According to r²SCAN, ZnCdS₂ (space group R3m) (-0.8% [0001] uniaxial strain) has a mean lateral strain ε_lat of 0.255 %.
According to rigid-ion Morse (force field), SnZrSr₂O₆ (space group P4/m) has an elastic modulus C44 of 85.80 GPa.
According to r2SCAN+D3(BJ)-ATM, Ge2CSe6 (space group C222) (at 1.5 GPa) has a calculated bandgap energy of 0.15 eV.
At the PBEsol level, Sn (space group P6₃/mmc) shows an average nearest-neighbor distance of 2.825 angstrom, a unit-cell edge length a of 4.618 angstrom, a c of 15.10 angstrom and an average Sn-site bond length (4 nearest neighbors) of 2.829 angstrom.
At the vdW-DF-cx level, AlB2As3 (space group P3m1) (remark: doubtful: the average over energy may be far from the value at the Fermi level itself, and can even change the other way) shows a D(E) averaged from about 0.4 eV below to about 0.4 eV above E_F of 0.232 states/eV per atom.
According to PET-OMat-S (machine-learned potential), Ni₃GeSi₂ (space group P2₁/m) (remark: without LO-TO splitting) has a highest optical phonon frequency at Γ of 381 cm^-1.
According to TPSS, VTiHfN₃ (space group P3̄m1) (P3̄m1-ordered, unlike-pair fraction 33%) (remark: doubtful: it includes the strain energy of another functional's geometry) has an E_form of -1.53 eV per atom.
According to PBE, Hg4SSe2Te (space group Cm) has a volume per atom of 31.3 Å³ per atom.
At the PET-MAD-S 1.6 (machine-learned potential) level, Hf₃CN₂ (space group P6₃22) (+1.6% (0001) biaxial strain) shows an E_strained − E_unstrained of 9.880 meV/atom and an average in-plane stress (tensile positive) of 8.080 GPa.
According to PBE, TiZr₃N₄ (space group Pm3̄m) has a volume per atom of 11.5 Å³ per atom.
According to PBEsol, MnCuCd2 (space group P4/mmm) (-2.4% biaxial strain in the (001) plane) has a magnetization M of 0.93 μB/atom.
According to PBE, FeInO₃ (space group Pm3̄m) has an elastic modulus C12 of 127.3 GPa, an elastic modulus C44 of 69.70 GPa, a ν_VRH of 0.327, a polycrystalline longitudinal sound velocity of 6.179 km/s, a polycrystalline shear wave velocity of 3.132 km/s and a Debye temperature from elastic constants of 470.7 K.
According to PBE, Heusler InAu₂Tm (space group Fm3̄m) has a D(E) averaged from about 0.2 eV below to about 0.2 eV above E_F of 3.259 states/eV per atom, a mean Fermi velocity ⟨v_F⟩ of 1.231 10⁵ m/s, a spin polarisation in the vicinity of the Fermi level of -86.46 % and a largest atomic spin magnetic moment of 1.351 Bohr magnetons.
According to PBEsol, AlGaIn₂O₆ (space group R3) has an effective mass of electrons of 0.22 mₑ.
At the r²SCAN level, a nanosheet of Ni₂SeTe shows a calculated bandgap energy of 0.00 eV.
At the PBEsol level, a nanosheet of GaInSe₂ (uniaxial strain ε_xx = +1%, x ∥ shortest lattice vector) shows a lowest q = 0 optical phonon frequency ν_opt (minus sign if imaginary) of 44.31 cm^-1.